Simulation summary

| Crystal | Space group | Theory | Remark | Magnetic moment per atom [μB per atom] |
|---|---|---|---|---|
| CaB2C6 | Amm2 | r2SCAN+rVV10 | - | 0.00 |
| Ni2V4O9 | Cc | r2SCAN+rVV10 | - | 0.13 |
| Ba4CaMgSi8B4O28 | Cm | PBE0 | - | 0.00 |
| Cr4Sn3Ru(PO4)8 | Cm | HSE06 hybrid DFT | the magnetic order is undecided | 0.29 |